First-principles data

1. amorphous indium-zinc oxide (2:1 In:Zn), In atom (bonded to 5 O; 2.64 Å from the defect) at interstitial H (charge -1; as a hydroxyl; nearest metals Zn at 2.2 Å, In at 2.3 Å, In at 2.4 Å, In at 2.6 Å and Zn at 2.7 Å): LAK on r²SCAN geometries (remark: such values missed their lab check, which had only other elements; a learned potential made the glass; it may ionize in a larger cell; metals trap two of the electrons, and in HSE06 such forms are almost never as stable as charge +1; includes a lasting rearrangement of the glass) ¹¹⁵In C_Q 161 MHz
2. amorphous In-Ga oxide (In:Ga = 2:1), In atom (bonded to 6 O; 2.73 Å from the defect) at interstitial H (charge -1; as a hydroxyl; nearest metals In at 2.5 Å, Ga at 2.6 Å, In at 2.6 Å, In at 2.7 Å and In at 3.3 Å): r²SCAN (remark: such values missed their lab check, which had only other elements; a learned potential made the glass; metals trap two of the electrons, and in HSE06 such forms are almost never as stable as charge +1) ¹¹⁵In C_Q -283 MHz, quadrupolar asymmetry parameter ηQ 0.53
3. amorphous InGaZnO_x (In/Ga/Zn molar ratio 2/1/3), In atom (bonded to 5 O; 3.37 Å from the defect) at interstitial H (charge -1; as a hydroxyl; nearest metals Zn at 2.5 Å, Zn at 2.5 Å, In at 2.7 Å, Ga at 2.7 Å and Zn at 3.2 Å): LAK on r²SCAN geometries (remark: such values missed their lab check, which had only other elements; a learned potential made the glass; it may ionize in a larger cell; metals trap two of the electrons, and in HSE06 such forms are almost never as stable as charge +1) ¹¹⁵In C_Q 209 MHz
4. amorphous In-Zn oxide (In:Zn = 5:1), In atom (bonded to 6 O at 2.11 to 2.28 Å), defect-free, quenched sample 6: HSE06 on r²SCAN geometries (remark: such values missed their lab check, which had only other elements; a learned potential made the glass) ¹¹⁵In C_Q 186 MHz
5. amorphous indium-zinc oxide (1:3 In:Zn), In atom (bonded to 6 O; 2.74 Å from the defect) at interstitial H (charge +1; as a hydroxyl; nearest metals Zn at 2.3 Å, Zn at 2.4 Å, In at 2.7 Å, Zn at 2.9 Å and Zn at 3.2 Å): r²SCAN (remark: such values missed their lab check, which had only other elements; a learned potential made the glass; includes a lasting rearrangement of the glass) ¹¹⁵In C_Q 255 MHz, quadrupolar asymmetry parameter ηQ 0.68
6. amorphous indium-gallium oxide (1:5 In:Ga), In atom (bonded to 6 O; 2.69 Å from the defect) at interstitial H (charge -1; as a hydroxyl; nearest metals Ga at 2.4 Å, Ga at 2.7 Å, In at 2.7 Å, Ga at 2.8 Å and In at 3.2 Å): HSE06 on r²SCAN geometries (remark: such values missed their lab check, which had only other elements; a learned potential made the glass; it may ionize in a larger cell; metals trap two of the electrons, and in HSE06 such forms are almost never as stable as charge +1) ¹¹⁵In C_Q 210 MHz
7. amorphous InGaZnO_x (In/Ga/Zn molar ratio 5/1/3), In atom (bonded to 5 O; 3.30 Å from the defect) at an O vacancy holding one H (charge -1; as H on metal; the missing O was bonded to 2 In and 2 Zn; nearest metals Zn at 1.7 Å, Zn at 2.0 Å, In at 2.3 Å, In at 2.4 Å and Ga at 3.5 Å): HSE06 on r²SCAN geometries (remark: such values missed their lab check, which had only other elements; a learned potential made the glass; it may ionize in a larger cell; metals trap two of the electrons, and in HSE06 such forms are almost never as stable as charge +1) ¹¹⁵In C_Q 246 MHz
8. amorphous InGaZnO_x (In/Ga/Zn molar ratio 3/1/2), In atom (bonded to 5 O; 3.73 Å from the defect) at an O vacancy (charge +2; the missing O was bonded to 2 In and 1 Zn; nearest metals Zn at 2.2 Å, In at 2.6 Å, In at 2.6 Å, Zn at 2.9 Å and In at 3.1 Å): LAK on r²SCAN geometries (remark: such values missed their lab check, which had only other elements; a learned potential made the glass) ¹¹⁵In C_Q 98 MHz
9. In2O3 with an amorphous structure, In atom (bonded to 6 O; 2.81 Å from the defect) at interstitial H (charge -1; as a hydroxyl; nearest metals In at 2.5 Å, In at 2.6 Å, In at 2.7 Å, In at 2.8 Å and In at 2.9 Å): HSE06 on r²SCAN geometries (remark: such values missed their lab check, which had only other elements; a learned potential made the glass; it may ionize in a larger cell; metals trap two of the electrons, and in HSE06 such forms are almost never as stable as charge +1; includes a lasting rearrangement of the glass) ¹¹⁵In C_Q -163 MHz
10. amorphous InGaZnO_x (In/Ga/Zn molar ratio 3/1/1), In atom (bonded to 4 O; to 5 O without the defect; 3.49 Å from the defect) at an O vacancy holding two H (charge +2; as one H on metal and a hydroxyl; the missing O was bonded to 2 In and 1 Ga; nearest metals Ga at 1.7 Å, In at 2.3 Å, In at 2.9 Å, In at 3.3 Å and Zn at 3.4 Å): HSE06 on r²SCAN geometries (remark: such values missed their lab check, which had only other elements; a learned potential made the glass; includes a lasting rearrangement of the glass) ¹¹⁵In C_Q -291 MHz
11. amorphous InGaZnO_x (In/Ga/Zn molar ratio 4/1/1), In atom (bonded to 5 O at 2.10 to 2.26 Å), defect-free, quenched sample 5: r²SCAN (remark: such values missed their lab check, which had only other elements; a learned potential made the glass) ¹¹⁵In C_Q 256 MHz, quadrupolar asymmetry parameter ηQ 0.42
12. amorphous InGaZnO_x (In/Ga/Zn molar ratio 3/2/1), In atom (bonded to 6 O at 2.11 to 2.28 Å) (the lower in coupling of 2 such), defect-free, quenched sample 5: HSE06 on r²SCAN geometries (remark: such values missed their lab check, which had only other elements; a learned potential made the glass) ¹¹⁵In C_Q 87 MHz
13. amorphous indium-gallium oxide (3:1 In:Ga), In atom (bonded to 5 O; to 6 O without the defect; 2.59 Å from the defect) at an O vacancy (charge 0; the missing O was bonded to 4 In; nearest metals In at 1.7 Å, In at 2.3 Å, In at 2.6 Å, In at 2.7 Å and Ga at 2.9 Å): HSE06 on r²SCAN geometries (remark: such values missed their lab check, which had only other elements; a learned potential made the glass; it may ionize in a larger cell) ¹¹⁵In C_Q 179 MHz
14. amorphous indium-zinc oxide (1:1 In:Zn), In atom (bonded to 6 O; 3.44 Å from the defect) at an O vacancy with one H 2.3 Å away (charge -1; as H on metal; the missing O was bonded to 1 In and 3 Zn; the metals nearest to the vacant site are In at 1.5 Å, Zn at 1.7 Å, Zn at 1.9 Å, Zn at 2.4 Å and Zn at 3.4 Å): HSE06 on r²SCAN geometries (remark: such values missed their lab check, which had only other elements; a learned potential made the glass; it may ionize in a larger cell; metals trap two of the electrons, and in HSE06 such forms are almost never as stable as charge +1) ¹¹⁵In C_Q 266 MHz
15. amorphous indium-zinc oxide (1:5 In:Zn), In atom (bonded to 5 O; 3.57 Å from the defect) at an O vacancy (charge +2; the missing O was bonded to 1 In and 3 Zn; nearest metals Zn at 2.0 Å, Zn at 2.2 Å, Zn at 2.5 Å, In at 2.6 Å and In at 3.3 Å): LAK on r²SCAN geometries (remark: such values missed their lab check, which had only other elements; a learned potential made the glass) ¹¹⁵In C_Q -224 MHz
16. amorphous InGaZnO_x (In/Ga/Zn molar ratio 2/3/1), In atom (bonded to 5 O; to 6 O without the defect; 2.52 Å from the defect) at an O vacancy (charge +2; the missing O was bonded to 1 In and 2 Ga; nearest metals Ga at 1.9 Å, Ga at 2.3 Å, In at 2.5 Å, In at 3.0 Å and Ga at 3.2 Å): r²SCAN (remark: such values missed their lab check, which had only other elements; a learned potential made the glass) ¹¹⁵In C_Q 199 MHz, quadrupolar asymmetry parameter ηQ 0.66